According to HSE06-D3//r²SCAN+rVV10, HNEtMe adsorbed on α-cristobalite SiO2(101) with 4.9 single silanols per nm² (coverage 0.61 per nm², reacted: C3H10N (with H from the surface, unbound)) (remark: the same calculation in r2SCAN+rVV10 missed its lab check; other products may be lower) has an adsorption energy with surface reaction, referenced to the gas-phase molecule (exothermic negative) of -0.96 eV.
According to DFT (r2SCAN), hydrogen substituting for oxygen (H_O) in amorphous InGaZnO₄ generated with a cooling rate of 270 K/ps (charge state +1, H bonded to two Ga atoms (1.61 and 1.75 Å), closest O 2.67 Å away from H) (remark: a learned potential made the glass; this method's wavenumbers just missed their lab check) has a highest harmonic wavenumber of H of 1818 cm⁻¹ and a Bader net charge on hydrogen of -0.44 e.
According to scalar-relativistic MP2, the lithium–bismuth neutral-atom pair in isolation (lowest state found, referenced to the free atoms) (remark: not checked against measurements; lacks spin-orbit coupling, which matters here) has a two-body interaction energy at 2.2 Å separation of -0.605 eV and a two-body interaction energy at 2.4 Å separation of -1.080 eV.
According to scalar-relativistic r²SCAN, an isolated pair of neutral Ca and In atoms (lowest electronic state found, head-on collision, by centre-of-mass energy) (remark: not checked against measurements) has a turning-point distance for a collision energy of 1 eV of 2.260 angstrom, a turning-point distance for a collision energy of 3 eV of 2.054 angstrom, a turning-point distance for a collision energy of 10 eV of 1.742 angstrom, a turning-point distance for a collision energy of 30 eV of 1.434 angstrom, a turning-point distance for a collision energy of 100 eV of 1.106 angstrom and a turning-point distance for a collision energy of 300 eV of 0.835 angstrom.
At the PBEsol on HSE06 geometries level, a Zn substitutional on Al (Zn_{Al}) in alpha-Al₂O₃ (No. 167) (charge +1, spin 1, about C3 symmetry, nucleus: Al with 6 O at 1.84 to 1.99 Å, 1.99 Å from the atom with the most spin) shows a ²⁷Al CQ of 3.77 MHz and a Voronoi atomic spin population ρ of -0.004 electrons.
According to HSE06 on r²SCAN+rVV10 geometries, Ce-doped polar orthorhombic Hf₀.₅Zr₀.₅O₂ (Pca2₁) with Ce on 6.25% of cation sites ((001)-oriented film at -2% biaxial strain, single Hf₁₅Zr₁₅Ce₂O₆₄ special quasirandom structure, lowest unconstrained polarization-switching path found for 32 formula units) (remark: not checked against measurements) has an energy barrier for polarization reversal of 36.7 meV per formula unit.
According to r²SCAN+rVV10, the reaction Si-Si + H2O → Si-OH + H-Si of one molecule with one Si-Si bond in amorphous SiO_x (x = 1.5) in a supercell of composition Si₄₄O₆₆ (at one 2.42 Å bond picked for a low transition state and for a low product, with the attacked Si bonded to 2 O and 2 Si, and the leaving Si to 2 O and 2 Si at angles of 102°, 111° and 117° to the bond, in the product) (remark: the glass is a bond-switching model) has a distance between the attacked and leaving Si atoms of 3.57 angstrom, a Si–O_mol distance at the attacked Si of 1.63 angstrom, an O(molecule)–H(transferred) distance of 2.41 angstrom and a Si(leaving)–H(transferred) distance of 1.48 angstrom.
At the DFT (PBEsol) level, Cu segregated at the Σ9 (221)[11̄0] symmetric tilt grain boundary in fcc Ir (Γ = 1/0.89 atoms/nm²) (remark: only its sign in r2SCAN was checked against measurements) shows a Rice-Wang change in work of separation per solute atom, solute left in its as-cleaved position (negative if embrittling) of -0.26 eV.
At the hybrid DFT (HSE06) level, a Sn substitutional on Ga (Sn_{Ga}) in zinc blende GaSb (No. 216) (net charge +1 e) shows an onsite force constant Φii of the tin atom along any direction of 9.7 eV/Å².
According to DFT-LDA, rocksalt-structured ZnO with 8.33% of its cation sites taken by Li and 8.33% by In (fully relaxed, single Zn₄₀Li₄In₄O₄₈ SQS) (remark: the same calculation in HSE06 missed its lab check) has a calculated electronic band gap (counting any defect levels) of 1.13 eV.
According to transition-state theory on rev-vdW-DF2//r²SCAN+rVV10, the reaction HfCl4 → HfCl3* + Cl* at a full inhibitor layer of diethyl sulfide (bound by Et2S → C2H5S* + C2H5*; 2.5 per nm²) on bare Ru(0001) slab (cell footprint 1.57 nm², gas pressure set to 10 Pa) (remark: not checked against measurements; the inhibitors move aside, over an unknown barrier; with estimated vibrations) has an Arrhenius activation energy Ea with the adsorbed state as initial state, T = 250 °C of 0.81 eV, a log10[k(250 °C)/s⁻¹] for the adsorbed precursor state reacting of 5.3, a log10 of the rate constant of the reverse reaction in s⁻¹ at 250 °C of 12.0 and a log10(forward TOF / s⁻¹) at 250 °C, without the back reaction of 4.0.
At the DFT (PBEsol) level, Sc-doped tetragonal (P42/nmc) Hf₀.₅Zr₀.₅O₂ with Sc on 6.25% of cation sites and compensating vacancies on 1.56% of O sites (coherent with the (111) plane of the polar phase at +3% biaxial strain, in its own most stable orientation, one SQS supercell (Hf₁₅Zr₁₅Sc₂O₆₃)) (remark: the same calculation in r2SCAN+rVV10 missed its lab check; the tetragonal cell is distorted, and is tetragonal only on average) shows an energy relative to the polar orthorhombic Pca2_1 film of -2.6 meV per formula unit.
According to collision theory for hard spheres 5 Å across, the gas-phase oxidative addition Ir(hfac)(CO) + H2 → IrH2(hfac)(CO) (hfac: hexafluoroacetylacetonate) (remark: not checked against measurements; no saddle was found, and the real rate may be far lower; may be far slower at low pressure) has a common logarithm of an upper bound on the second-order rate coefficient in cm³ molecule⁻¹ s⁻¹ at 100 °C in the infinite-pressure limit of -8.8, a common logarithm of an upper bound on the second-order rate coefficient in cm³ molecule⁻¹ s⁻¹ at 200 °C in the infinite-pressure limit of -8.8, a common logarithm of an upper bound on the second-order rate coefficient in cm³ molecule⁻¹ s⁻¹ at 300 °C in the infinite-pressure limit of -8.7 and a common logarithm of an upper bound on the second-order rate coefficient in cm³ molecule⁻¹ s⁻¹ at 400 °C in the infinite-pressure limit of -8.7.
At the a collision-limit estimate on r²SCAN-D4//PBE0-D3(BJ) level, the gas-phase reaction Bi(OEt)3 → Bi(OEt)2 + OEt (remark: not checked against measurements) shows a log10 of an upper bound on the high-pressure rate constant in s⁻¹ at 200 °C of -8.3, a log10 of an upper bound on the high-pressure rate constant in s⁻¹ at 300 °C of -3.4 and a log10 of an upper bound on the high-pressure rate constant in s⁻¹ at 400 °C of 0.0.
According to ωB97M-V/SMD//B3LYP-D4, the intermediate in the aqueous cleavage of the Si-O bond of SiH(OH)2-OSiH3 (a cluster model of hydrogen silsesquioxane) by acid hydrolysis with H3O⁺ (3 further explicit waters, etchant at 1 mol/L, associative path; at this point: adduct) has a Wiberg bond index of the Si–O bond to the leaving group of 0.39, an IAO atomic charge at the Si centre of 1.64 e and a net atomic charge of the leaving O from IAO population analysis of -0.84 e.
At the ωB97M-V//ωB97X-D3(BJ) (ωB97X-V for some structures) level, the product complex of the gas-phase ligand exchange WOF4 + AlH3 → WH(O)F3 + AlH2F (singlet) (remark: not checked against measurements) shows a H(298 K) − ΣH(free reactants, 298 K) of -170.9 kJ/mol.
According to r²SCAN ΔSCF on r²SCAN+rVV10 geometries, a surface Hf atom (bonded to 6 O, and to N of the adsorbate; 3.1 Å below the adsorbate-free surface's top heavy atom) beside intact adsorbed benzotriazole on non-crystalline HfO₂ carrying 6.7 OH per nm² of surface (0.84 nm⁻² coverage) (remark: its lab check passed, but had no case like this; one small patch, and a learned potential made the glass; less sure for a transition metal in a compound) has a Hf 4f7/2 core-level shift with respect to the substrate line of 0.32 eV, an initial-state Hf 4f7/2 chemical shift referenced to the substrate signal of 0.20 eV and a Hf 4f7/2 final-state shift vs. the substrate line of 0.12 eV.
According to r²SCAN+rVV10, the etch step *NbBr3 + *Br → NbBr4(g) (the Nb is an adatom, and takes Br from the terrace) on Nb(110) with 0.8 Br per nm² on its terrace (1.23 nm² cell) (remark: the saddle may be that of another motion) has a Nb-Br separation at the saddle point (bond formed in the reaction) of 3.91 angstrom, a length of the shortest of 4 scissile Nb-Br bonds in the transition-state geometry of 2.65 angstrom, a Nb–Br separation at the saddle point (longest of 4 bonds broken in the reaction) of 4.33 angstrom and a lower bound on the magnitude of the transition-state imaginary frequency of 46 cm⁻¹.
According to DFT (PBEsol), off-center F on Ni's site in NiSi₂ (No. 225) (remark: not checked against measurements; the real crystal may never be dilute in its defects) has an E_f − E_f,min for F sites, Ni-rich limit bounded by zero native defect formation energy of 1.25 eV, an E_f − E_f,min for F sites, Si-rich limit bounded by zero native defect formation energy of 0.00 eV and a ΔEf relative to the most stable F site (midpoint chemical potentials) of 0.19 eV.
At the r²SCAN+rVV10 level, a lone Ru atom on free-standing graphene with a divacancy edge-decorated by one H per rim atom (4 rim atoms) (adatom binding site, substrate supercell of 74 atoms) shows a WF, atom side of 3.92 eV.
At the DFT (r2SCAN) level, the Cu(110) surface (No. 225) (slab t = 16.4 Å, (1×1) relaxed, layer spacing at cut d = 1.26 Å, Cu site 1.14 Å below top atom) shows an outward displacement from the ideal bulk position of 0.03 angstrom, an in-plane shift Δr∥ from the bulk lattice site of 0.00 angstrom, a Bader charge of -0.02 e and a minimum Cu-Cu distance of 2.465 angstrom.
According to ωB97M-V/C-PCM//B3LYP-D4, the aqueous reaction SiF3(NH2) + H2O → NH3 + SiF3(OH) (undissociated molecules at 1 mol/L in pure water, no explicit solvent) (remark: checked against only a few measurements) has a ΔrG(25 °C) of -37.5 kJ/mol.
According to DFT (PBEsol), magnesium- and tin-codoped wurtzite GaN, with 25% and 25% of cation sites occupied, respectively (unstressed single-domain crystal, disorder represented by a single Ga₂₄Mg₁₂Sn₁₂N₄₈ quasirandom cell) (remark: not checked against measurements; the gap is narrow, which makes responses unsure) has a piezoelectric constant e33 of 1.18 C/m², a piezoelectric constant e31 of -0.53 C/m², a piezoelectric constant e15 of -0.36 C/m² and an effective e31 of a clamped film of -0.91 C/m².
At the hybrid DFT (HSE06) level, C on Hf's site in HfZrO4 (Cmmm) (with the pure elements as reservoirs) (remark: a hybrid suits this metal reservoir poorly; not checked against measurements) shows a defect formation energy E^f for a mid-gap Fermi level of 9.52 eV, an equilibrium charge state for a mid-gap Fermi level of 0.00 e, a formation energy at the VBM for charge state +4 of 5.87 eV, a formation energy at the VBM for charge state 0 of 9.52 eV and a formation energy at the VBM for charge state -2 of 18.16 eV.